[r²SCAN] amorphous ternary oxide containing indium and zinc in a mole ratio of 2 to 1, 48 In atoms, quenched, defect-free, sample ID 5 (remark: not checked against measurements; a learned potential made the glass): average initial-state chemical shift in In 1s binding energy for the 21 sites that are 5-fold coordinated by oxygen, referenced to the mean over all indium sites = 0.10 eV, average initial-state chemical shift in In 1s binding energy for the 26 sites that are 6-fold coordinated by oxygen, referenced to the mean over all indium sites = -0.10 eV